Simulation summary

formula & space group & method & phonon free energy at 50 K [meV/atom] & phonon free energy at 100 K [meV/atom] & phonon free energy at 200 K [meV/atom] & phonon free energy at 298 K [meV/atom] & phonon free energy at 600 K [meV/atom] & phonon free energy at 1000 K [meV/atom] \\
\hline
ZnBeO2 & I-42d & DFT-r2SCAN & 86 & 85 & 80 & 68 & 1 & -140 \\
Ba$_{3}$NbP$_{3}$O & Pnma & r²SCAN+rVV10 & 35 & 31 & 10 & -20 & -156 & -394 \\
Co2CrGa & Fm-3m & DFT-r2SCAN & 39 & 37 & 24 & 1 & -111 & -319 \\
NaI$_{3}$O$_{8}$ & P-4 & DFT-r2SCAN & 61 & 58 & 44 & 22 & -82 & -275 \\
AgCu$_{2}$TaS$_{4}$ & P-42m & DFT-r2SCAN & 36 & 32 & 12 & -17 & -149 & -382 \\
AgGa$_{5}$Se$_{8}$ & P-42m & r²SCAN+rVV10 & 28 & 23 & 1 & -32 & -177 & -428 \\
Ca$_{3}$MgS$_{4}$ & P4/mmm & DFT-r2SCAN & 37 & 34 & 20 & -6 & -125 & -342 \\
SiC$_{2}$N$_{6}$H$_{12}$F$_{6}$ & C2/m & r²SCAN+rVV10 & 202 & 201 & 194 & 184 & 128 & 16 \\
pyrochlore Lu$_{2}$V$_{2}$O$_{7}$ & - & r²SCAN+U & 61 & 59 & 48 & 28 & -67 & -250 \\
Ni$_{3}$Ga$_{7}$ & Im-3m & DFT-r2SCAN & 29 & 25 & 5 & -26 & -165 & -408 \\
tarbuttite (Zn$_{2}$(PO$_{4}$)(OH)) & - & DFT-r2SCAN & 107 & 106 & 98 & 84 & 9 & -140 \\
uklonskovite (NaMg(SO$_{4}$)F·2H$_{2}$O) & - & DFT-r2SCAN & 149 & 147 & 140 & 127 & 59 & -77 \\
UB2O6 & C2/c & r²SCAN+rVV10 & 103 & 101 & 92 & 77 & 1 & -149 \\
Cs$_{2}$Nb$_{3}$O$_{5}$Cl$_{7}$ & C2/c & r²SCAN+rVV10 & 44 & 39 & 21 & -8 & -134 & -360 \\
Mn$_{3}$TiO$_{8}$ & P6$_{3}$mc & r²SCAN+U & 80 & 80 & 75 & 64 & -2 & -144 \\
Mn3Al2Si3O12 & Ia-3d & r²SCAN+U & 86 & 85 & 79 & 67 & -2 & -146 \\